Simulation summary

| Formula | Space group | Theory | Shear modulus [GPa] | Young's modulus [GPa] | Poisson ratio | Density [g/cm³] | Hydrostatic bulk modulus [GPa] | Universal anisotropy index |
|---|---|---|---|---|---|---|---|---|
| hexagonal Hf₃NiPt₂Zn₃ | No. 189 | r2SCAN | 47.9 | 131 | 0.37 | 13.3 | 162 | 1.7 |